LaRhPd (Imma, orthorhombic) by r²SCAN -> EFG V_zz (La) 0.62 ×10²¹ V/m², η of the EFG at La 0.84, La quadrupolar coupling magnitude 3.07 MHz, frequency of the uppermost La NQR line 0.608 MHz, EFG V_zz (Rh) -8.88 ×10²¹ V/m², η of the EFG at Rh 0.00
Ba2HfSe3S (Immm, orthorhombic) by r2SCAN+rVV10 -> EFG V_zz (Ba) -3.19 ×10²¹ V/m², η of the EFG at Ba 0.02, Ba quadrupolar coupling magnitude 18.2 MHz, frequency of the uppermost Ba NQR line 9.10 MHz, EFG V_zz (Hf) -7.91 ×10²¹ V/m², η of the EFG at Hf 0.47
VFe2Co (P4/mmm) by r²SCAN -> interband imaginary permittivity ε″ at 3 eV 27, interband imaginary permittivity ε″ at 5 eV 6.7
Ba2SnBr (C2/m, monoclinic) by r2SCAN+rVV10 -> calculated VBM–CBM gap 0.00 eV